Simulation summary

RuIr2Si6 in P-3m1 by PBEsol => V/N 15 Å³ per atom